Simulation summary

r²SCAN+U predicts that columbite-type cadmium metavanadate has a theoretical smallest direct gap of 2.69 eV.
HSE06 gives GeO2 (space group P-62c) a theoretical smallest direct gap of 5.38 eV, a D$_{calc}$ of 3.32 g/cm^3 and a ΔE vs. competing phases of 49 meV/atom. As measured, GeO2 (rutile structure, P42/mnm) has a density of 6.279 g/cm³ (298 K). As measured, GeO2 (rutile, P42/mnm) has a band gap of 4.68 eV.
HSE06 gives Ga$_{2}$N$_{5}$Na (space group Cmc2$_{1}$, orthorhombic) a theoretical smallest direct gap of 3.23 eV.
r2SCAN gives monoclinic sodium azide a theoretical smallest direct gap of 4.91 eV.
HSE06 predicts that the cadmium zinc oxide CdZnO$_{2}$ (space group Pna2$_{1}$, orthorhombic) has a theoretical smallest direct gap of 1.60 eV.
HSE06 gives 6H-perovskite Ba$_{3}$CaO$_{9}$Ru$_{2}$ a theoretical smallest direct gap of 2.74 eV.
r2SCAN predicts that the zinc beryllium selenide ZnBe$_{3}$Se$_{4}$ (space group P$\bar{4}$3m, cubic) has a theoretical smallest direct gap of 3.17 eV.
HSE06+D3 gives Cu4Ge2HI4Br (space group P3m1) a theoretical smallest direct gap of 1.01 eV, a theoretical electronic band gap E$_{g}$ with SOC included of 0.70 eV, a D$_{calc}$ of 5.59 g/cm^3 and a ΔE vs. competing phases of 48 meV/atom.